Computed values

Formula  System  Method  Remark  Result
gaseous Sn(OH)(iPr-amd)  name: (N,N'-diisopropylacetamidinato)(hydroxo)tin  B2GP-PLYP-D3(BJ)//ωB97X-D3(BJ)  not checked against measurements; the ion is at best metastable  anion vertical detachment energy 0.81 eV
gaseous Co(CO)2(NO)(NH3)  name: amminedicarbonyl(nitrosyl)cobalt  r²SCAN-D4//ωB97X-D3(BJ)  not checked against measurements; an electronic state is unsure  anion VDE (anion is a weakly bound complex of fragments) 2.42 eV
gaseous CuCl(NCMe)  name: (acetonitrile)chlorocopper  CCSD(T)//ωB97X-D3(BJ)  not checked against measurements  VDE of the rearranged anion 2.43 eV
gaseous PdCp2  name: bis(cyclopentadienyl)palladium  r²SCAN-D4//ωB97X-D3(BJ)  not checked against measurements; lacks the spin-orbit correction  VDE of the rearranged anion 1.87 eV